Computed values

* Sr3ZrF10 (Cmcm): r2SCAN meta-GGA electron density-of-states effective mass 9.5 m_0, Nc at 300 K 7.3e+20 per cm³, energy separation to the next conduction band 0.01 eV, hole effective mass 11 m_0, hole DOS mass mdh 7.9 m_0, effective density of states in the valence band at 300 K 5.6e+20 per cm³
* Cu6ZrWS8 (F-43m): r2SCAN meta-GGA electron density-of-states effective mass 4.9 m_0, Nc at 300 K 2.7e+20 per cm³, energy separation to the next conduction band 0.22 eV, hole effective mass 0.98 m_0, hole DOS mass mdh 2.2 m_0, effective density of states in the valence band at 300 K 8.2e+19 per cm³
* Li2NpSnCl8 (P-1): r2SCAN+rVV10 electron density-of-states effective mass 12 m_0, Nc at 300 K 1e+21 per cm³, E(next same-spin CB) − E(lowest CB) 0.05 eV, energy distance to the bottom of the conduction band of opposite spin 0.54 eV, hole effective mass 1.4 m_0, hole DOS mass mdh 1.3 m_0
* Li3Sc3RhO8 (R-3m): r2SCAN meta-GGA electron density-of-states effective mass 7.8 m_0, Nc at 300 K 5.5e+20 per cm³, E(next same-spin CB) − E(lowest CB) 2.02 eV, hole effective mass 4.1 m_0, hole DOS mass mdh 8.2 m_0, effective density of states in the valence band at 300 K 5.9e+20 per cm³
* Mn2Am3Sb3O14 (R-3m): r2SCAN+U electron density-of-states effective mass 5.6 m_0, Nc at 300 K 3.3e+20 per cm³, E(next same-spin CB) − E(lowest CB) 0.00 eV, energy distance to the bottom of the conduction band of opposite spin 0.33 eV, hole effective mass 4.3 m_0, hole DOS mass mdh 5.3 m_0
* Am3NbO6 (P21/c): r2SCAN meta-GGA electron density-of-states effective mass 17 m_0, Nc at 300 K 1.8e+21 per cm³, E(next same-spin CB) − E(lowest CB) 0.00 eV, hole effective mass 14 m_0, hole DOS mass mdh 17 m_0, effective density of states in the valence band at 300 K 1.8e+21 per cm³
* Rb3AuSi4 (Pmmn): r2SCAN meta-GGA electron density-of-states effective mass 1.0 m_0, Nc at 300 K 2.5e+19 per cm³, energy separation to the next conduction band 0.00 eV, hole effective mass 0.55 m_0, hole DOS mass mdh 3.2 m_0, effective density of states in the valence band at 300 K 1.5e+20 per cm³
* Cs3RbHg2Sn2 (Pm): r2SCAN meta-GGA electron density-of-states effective mass 0.98 m_0, Nc at 300 K 2.4e+19 per cm³, energy separation to the next conduction band 0.57 eV, hole effective mass 1.5 m_0, hole DOS mass mdh 1.9 m_0, effective density of states in the valence band at 300 K 6.4e+19 per cm³
* KDy(SO4)2·H2O (P21/c): r2SCAN meta-GGA electron density-of-states effective mass 0.61 m_0, Nc at 300 K 1.2e+19 per cm³, energy separation to the next conduction band 0.04 eV, hole effective mass 28 m_0, hole DOS mass mdh 17 m_0, effective density of states in the valence band at 300 K 1.8e+21 per cm³
* FeTi(PO4)2 (P21/m): r2SCAN+U electron density-of-states effective mass 14 m_0, Nc at 300 K 1.3e+21 per cm³, E(next same-spin CB) − E(lowest CB) 0.00 eV, hole DOS mass mdh 23 m_0, effective density of states in the valence band at 300 K 2.7e+21 per cm³, VB1–VB2 splitting in the spin channel of the VBM 0.00 eV
* LiInUBr6 (P-31c): r2SCAN+U electron density-of-states effective mass 12 m_0, Nc at 300 K 1.1e+21 per cm³, E(next same-spin CB) − E(lowest CB) 0.00 eV, energy distance to the bottom of the conduction band of opposite spin 1.04 eV, hole effective mass 0.82 m_0, hole DOS mass mdh 0.49 m_0
* Ga7AlSb8 (F-43m): r2SCAN+rVV10 electron density-of-states effective mass 0.048 m_0, Nc at 300 K 2.6e+17 per cm³, energy separation to the next conduction band 0.08 eV, hole effective mass 0.28 m_0, hole DOS mass mdh 0.99 m_0, effective density of states in the valence band at 300 K 2.5e+19 per cm³
* monoclinic ferric arsenate: r2SCAN+U electron density-of-states effective mass 27 m_0, Nc at 300 K 3.5e+21 per cm³, E(next same-spin CB) − E(lowest CB) 0.00 eV, hole effective mass 4.4 m_0, hole DOS mass mdh 5.2 m_0, effective density of states in the valence band at 300 K 3e+20 per cm³
* Sr3AlP3 (Pnma): r2SCAN+rVV10 electron density-of-states effective mass 0.52 m_0, Nc at 300 K 9.4e+18 per cm³, energy separation to the next conduction band 0.20 eV, hole effective mass 0.85 m_0, hole DOS mass mdh 1.2 m_0, effective density of states in the valence band at 300 K 3.4e+19 per cm³
* cubic rubidium perchlorate: r2SCAN meta-GGA electron density-of-states effective mass 0.59 m_0, Nc at 300 K 1.2e+19 per cm³, energy separation to the next conduction band 1.63 eV, hole effective mass 4.4 m_0, hole DOS mass mdh 18 m_0, effective density of states in the valence band at 300 K 2e+21 per cm³
* CsHgSbCl6 (P312): r2SCAN+rVV10 electron density-of-states effective mass 1.3 m_0, Nc at 300 K 3.6e+19 per cm³, energy separation to the next conduction band 1.08 eV, hole effective mass 27 m_0, hole DOS mass mdh 25 m_0, effective density of states in the valence band at 300 K 3.2e+21 per cm³